Calculated properties

## elementary step N₂H₄* + Cl* → NH₂NH* + HCl* on Mo(321)
harmonic transition-state theory on r2SCAN+rVV10//rev-vdW-DF2 results
remark: the same calculation in rev-vdW-DF2 missed its lab check on barriers; only an estimate, as no saddle converged
log10 of the forward rate constant in s⁻¹ (200 °C, per site at unit coverages): -8.6
log10 of the forward rate constant in s⁻¹ (300 °C, per site at unit coverages): -4.7
log10 of the forward rate constant in s⁻¹ (400 °C, per site at unit coverages): -1.9
log10 of the backward rate constant in s⁻¹ (300 °C, per site at unit coverages): 9.3